Computed values

Crystal & Symmetry & Case & Functional & Calculated band-gap energy [eV] \\
\hline
ordered Mg0.25Hg0.75Se0.25Te0.75 & R3m & biaxially strained by +1.6% in the (0001) plane, cell otherwise fixed & SOGGA & 0.00 \\